Calculated properties

rhombohedral ScHfZr2 (R3m, no. 160) was studied in DFT (r2SCAN), where its states at Fermi level with spin-orbit coupling equals 1.08 per eV per atom and its cohesive energy with spin-orbit coupling equals 5.26 eV/atom.
Ag2AuZn2 (Immm) was studied in DFT (r2SCAN), where its states at Fermi level with spin-orbit coupling equals 0.25 per eV per atom.
Within r²SCAN+rVV10, Sr3Pd4Sb4 (Immm) is found to have a states at Fermi level with spin-orbit coupling of 0.41 per eV per atom.
orthorhombic La4CoInSn (Cmcm, no. 63) was studied in DFT (r2SCAN), where its states at Fermi level with spin-orbit coupling equals 0.76 per eV per atom.
orthorhombic Pu2Pt (Pnma, no. 62) was studied in DFT (r2SCAN), where its states at Fermi level with spin-orbit coupling equals 2.10 per eV per atom.
tetragonal Ca2ScAu4Ga3 (P-4m2, no. 115) was studied in DFT (r2SCAN), where its states at Fermi level with spin-orbit coupling equals 0.51 per eV per atom.
trigonal ordered Ba0.5Ca0.5AuSn (P-3m1, no. 164) was studied in DFT (r2SCAN), where its states at Fermi level with spin-orbit coupling equals 0.31 per eV per atom.
HfVB4 (P6/mmm) was studied in DFT (r2SCAN), where its states at Fermi level with spin-orbit coupling equals 0.30 per eV per atom and its cohesive energy with spin-orbit coupling equals 6.78 eV/atom.
Within r²SCAN+rVV10, monoclinic La6Sb3As2P (C2/m, no. 12) is found to have a states at Fermi level with spin-orbit coupling of 0.08 per eV per atom.
orthorhombic Au5ZnGa (Cmcm, no. 63) was studied in DFT (r2SCAN), where its states at Fermi level with spin-orbit coupling equals 0.27 per eV per atom.
Within DFT (r2SCAN), orthorhombic Fe2Pt5Ga (Pbam, no. 55) is found to have a states at Fermi level with spin-orbit coupling of 0.45 per eV per atom.
tetragonal TaFeNi14 (P4/mmm, no. 123) was studied in DFT (r2SCAN), where its states at Fermi level with spin-orbit coupling equals 1.12 per eV per atom and its cohesive energy with spin-orbit coupling equals 4.82 eV/atom.